{"compound": "ordered ZrBr₁.₅Cl₀.₅", "space_group": "#6", "method": "HSE", "calculated band-gap energy [eV]": 0.47}